With r2SCAN on HSE06 geometries, we obtain for a substitutional zirconium impurity at the hafnium site paired with a substitutional lanthanum impurity at the hafnium site (Zr_Hf–La_Hf) in ferroelectric orthorhombic HfO₂ (charge 0, spin 1/2, about C1 symmetry, nucleus: Hf with 7 O at 2.02 to 2.25 Å, 2.1 Å from the atom with the most spin) (remark: a lower, rearranged state exists; the electron may be partly the host's own) a net spin within the atom's Voronoi cell of -0.011 electrons.